Simulation summary

ilmenite sodium bismuthate(V) in R-3, #148 / AMSET without the carriers' screening of phonons (r²SCAN's bands fitted to HSE06's, with spin-orbit coupling) / fraction of electron scattering due to polar phonons in the pure crystal at 900 K 98 % / AMSET n-type PF_best/PF_worst at 900 K and the optimal doping for the best axis 1.6 / n-type PF_max at 900 K (AMSET, best axis) 2.9 μW/(cm K²) / electron conductivity σn at 900 K (10¹⁹ electrons/cm³, AMSET) 14 S/cm / electron mobility at n = 10¹⁹ cm⁻³ and 900 K (AMSET) 9 cm²/Vs
MgBeSn2P4 in I-4, temperature: 900, carriers: electrons, doping: 19 / DFT (r2SCAN) / fraction of electron scattering due to polar phonons in the pure crystal at 900 K 88 % / 1/τ_POP (electrons, pure crystal, 900 K) 82.9 per ps / electron conductivity σn at 900 K (10¹⁹ electrons/cm³, AMSET) 43 S/cm / electron DP constant 1.7 eV / ε∞ used in AMSET 9.2
CaSc2O4 (calcium scandate) in Pnma, #62 / AMSET without the carriers' screening of phonons (r²SCAN's bands fitted to HSE06's, with spin-orbit coupling) / fraction of electron scattering due to polar phonons in the pure crystal at 900 K 100 % / AMSET n-type PF_best/PF_worst at 900 K and the optimal doping for the best axis 8.0 / n-type PF_max at 900 K (AMSET, best axis) 4.8 μW/(cm K²) / electron conductivity σn at 900 K (10¹⁹ electrons/cm³, AMSET) 4 S/cm / electron mobility at n = 10¹⁹ cm⁻³ and 900 K (AMSET) 3 cm²/Vs
CdMg2O3 in P-3m1, #164 / AMSET without the carriers' screening of phonons (r²SCAN's bands fitted to HSE06's, with spin-orbit coupling) / fraction of electron scattering due to polar phonons in the pure crystal at 900 K 99 % / AMSET n-type PF_best/PF_worst at 900 K and the optimal doping for the best axis 1.0 / n-type PF_max at 900 K (AMSET, best axis) 2.1 μW/(cm K²) / electron conductivity σn at 900 K (10¹⁹ electrons/cm³, AMSET) 18 S/cm / electron mobility at n = 10¹⁹ cm⁻³ and 900 K (AMSET) 11 cm²/Vs